Ga4PAsSb2 in Amm2
functional: DFT (r2SCAN)
me*: 0.05 mₑ

AgInSnTe2Se2 in P1
functional: PBEsol+D3(BJ)
me*: 0.09 mₑ

GaSb2O4Br in P4/mmm
functional: DFT (r2SCAN)
me*: 0.26 mₑ

KNaBa2Br6 in R3
functional: DFT (r2SCAN)
me*: 0.39 mₑ

CuAgAl2Se4 in I-4
functional: TASK
me*: 0.20 mₑ

Sc2In3AlN6 in C2/m
functional: DFT (r2SCAN)
me*: 0.23 mₑ

MgHgZn2S4 in I-42m
functional: DFT (r2SCAN)
me*: 0.21 mₑ

AuGaSe2 in P42/m
functional: DFT (r2SCAN)
me*: 0.76 mₑ

SrBiBS4 in C2/m
functional: rev-vdW-DF2
remark: doubtful
me*: 0.45 mₑ

Rb2LiIrI6 in P-3m1
functional: DFT (LDA)
me*: 0.76 mₑ

BeZnS2 in P-4m2
functional: WC
me*: 0.41 mₑ

Mg6GeO8 in Fm-3m
functional: mBJ
me*: 0.45 mₑ